DFT results

crystal & space group & theory & remark & formation energy [eV per atom] \\
\hline
BaPb2Ag3O6 & No. 12 & r²SCAN & - & -0.96 \\
Co2Ag2Cu3 & No. 107 & HSE06 & doubtful: it includes the strain energy of another functional's geometry & 0.13 \\
Rh4Ni5 & No. 139 & r²SCAN & - & 0.02 \\
Sr2Pd2Ag & No. 15 & PBEsol & - & -0.50 \\
Cs2PbF2Cl4 & No. 139 & PET-MAD-S 1.6 (machine-learned potential) & - & -1.94 \\
SrCu4P3 & No. 123 & BLYP & - & -0.34 \\
YTaN2O & P21/c & MACE-MPA-0 (machine-learned potential) & - & -2.03 \\
ZnTa4In5 & P4/mmm & rev-vdW-DF2 & doubtful: it includes the strain energy of another functional's geometry & 0.25 \\
Ag6Cu & R-3 & HSE06 & - & 0.04 \\
Fe4Co3Ni & No. 47 & PET-OMat-S (machine-learned potential) & - & -0.02 \\
La5YAs6 & C2/m & MS-PBEl & doubtful: it includes the strain energy of another functional's geometry & -1.63 \\
ordered Ba0.5Sr0.5ScF5 & No. 5 & PBEsol & - & -3.92 \\
BaMg4GeSi2 & P4/mmm & PBEsol & - & -0.36 \\
ordered NaTlAs0.75P0.25 & No. 1 & PET-OMAD-S (machine-learned potential) & - & -0.14 \\
MnPt2Al4 & No. 166 & SOGGA & - & -0.75 \\
Pd3Mg & No. 139 & PBEsol & - & -0.45 \\